{"compound": "KLaCr2O8", "space_group": "P21/c, #14", "method": "r2SCAN", "K 3p orbital occupancy per atom": 6.0, "occupied K 3p band center relative to the valence band maximum [eV]": -10.43, "La 5d orbital occupancy per atom": 1.0, "occupied La 5d band center relative to the valence band maximum [eV]": -2.79, "La 4f orbital occupancy per atom": 0.2, "occupied La 4f band center relative to the valence band maximum [eV]": -1.74}
{"compound": "Sc12Cr5C15", "space_group": "P-62m, #189", "method": "r2SCAN", "nearest-neighbour C–C distance [Å]": 1.33, "first-neighbor distance r(Cr–C) [Å]": 1.79, "first-neighbor distance r(Sc–C) [Å]": 2.19}
{"compound": "Sc6PtAu5", "space_group": "Immm", "method": "r2SCAN", "Sc 3d orbital occupancy per atom": 1.8, "barycentre of the filled part of the Sc 3d band referenced to the Fermi energy [eV]": -2.56, "Pt 5d orbital occupancy per atom": 9.0, "barycentre of the filled part of the Pt 5d band referenced to the Fermi energy [eV]": -3.67, "Au 5d orbital occupancy per atom": 9.6, "barycentre of the filled part of the Au 5d band referenced to the Fermi energy [eV]": -5.24}
{"compound": "RuRh2Pt", "space_group": "I-4m2, #119", "method": "r2SCAN", "interband contribution to ε_2 at 3 eV": 17, "interband contribution to ε_2 at 5 eV": 3.7}